| Crystal | Case | Theory | Remark | O 1s binding energy (referenced to the vacuum level of the adsorbate-free surface, calibrated to one measured line) [eV] | O 1s BE shift from the substrate signal [eV] | Initial-state contribution to the O 1s core-level shift relative to the substrate peak [eV] | Core-hole screening contribution to the O 1s BE shift relative to the substrate signal [eV] |
|---|---|---|---|---|---|---|---|
| a-SiO2 functionalized with OH at 4.1 groups/nm² | O atom (in a molecule with no bond to the surface; bonded to H and C; donating an H bond to O) of intact adsorbed HCOOH, coverage 0.69 per nm² | r2SCAN ΔSCF on r2SCAN+rVV10 geometries | its lab check passed, but had no case like this; one small patch, and a learned potential made the glass; the surface is metastable, as it has a lower form | 540.07 | 1.86 | 1.33 | 0.53 |